At the HSE level, Ba<sub>2</sub>Sr<sub>2</sub>InGa<sub>3</sub>Al<sub>4</sub> [I4mm] shows a DOS near E<sub>F</sub> (about ±0.4 eV) of 0.237 states/eV per atom and an energy of mixing ΔE<sub>mix</sub> (reference states: BaSrGa<sub>2</sub>Al<sub>2</sub> and BaSrIn<sub>2</sub>Al<sub>2</sub>, both in space group P4mm) of 4.468 meV/atom. According to optB88-vdW, Sr4Ir4AlCdSi2 [I4mm] has a DOS near E<sub>F</sub> (about ±0.4 eV) of 0.425 states/eV per atom.